r2SCAN predicts that Dy3Rh2In3 (P-62m) has a V/N of 23 Å3/atom.

r²SCAN+rVV10 predicts that WC-type HfS (face: (0 0 1)) has a surface energy γ of the (001) face with its energetically favored termination of 1.61 J m-2 and a work function of the most stable (001) termination of 5.75 eV.

r2SCAN predicts that V2O3(SeO4)2 (P2_1/c) has a net magnetic moment μ of 0.0 μB/atom.

r²SCAN+rVV10 predicts that the (100) surface of Ni5Se8 (F-43m) (no spin) has a work function φ of 5.3 eV.

RPBE predicts that the (010) Li2Sr3Sn5 surface (Cmcm) has an adsorption energy of atomic nitrogen at the GGA-RPBE level of 0.86 eV.

r²SCAN+U gives Sr16Mn7SnMo8O48 (P-1) a theoretical bandgap of 0.6 eV.

r2SCAN gives ordered YSe0.5S0.5 (R3m) a shear modulus of elasticity of 54 GPa and an elastic modulus (E) of 135 GPa.

HSEsol predicts that Cd8Al8Sb8Te7Se (P1) has a net magnetic moment μ of 0.0 μB/atom.